Simulation summary

ωB97M-V with measured sublimation enthalpies gives the reaction WO2Cl2(g) + 3/2 HCHO(g) → W(s) + 3/2 CO2(g) + 2 HCl(g) + 1/2 H2O(g) (remark: this method missed its lab check) a 298 K reaction enthalpy of -0.82 eV.

ωB97M-V with measured sublimation enthalpies and rev-vdW-DF2's formation energy of the solid gives the gas–solid reaction 10 Ti(CH3)Cl3(g) + 2 SiHCl3(g) + 4 H2(g) → TiSi2(s) + 9 TiCl4(g) + 10 CH4(g) (remark: this method missed its lab check) a 298 K reaction enthalpy of -9.07 eV.

ωB97M(2) with measured sublimation enthalpies predicts that the reaction Rh(acac)(cod)(g) → Rh(s) + 11/2 C2H2(g) + 2 CO(g) + 4 H2(g) (acac: acetylacetonate, cod: 1,5-cyclooctadiene) (remark: the same calculation in ωB97M-V missed its lab check) has a 298 K reaction enthalpy of 14.22 eV.

CCSD(T) with measured sublimation enthalpies predicts that the reaction NiCp2(g) + 10 O2(g) → Ni(s) + 10 CO2(g) + 5 H2(g) has a 298 K reaction enthalpy of -43.36 eV.

ωB97M-V with measured sublimation enthalpies and rev-vdW-DF2's formation energy of the solid gives the reaction Co(Me-amd)2(g) + 2 SiH3CH3(g) → CoSi2(s) + 2 CH3CHNCH3(g) + C2H4(g) + 2 HCN(g) + 5 H2(g) (Me-amd: N,N'-dimethylacetamidinate) (remark: this method missed its lab check) a 298 K reaction enthalpy of 2.15 eV.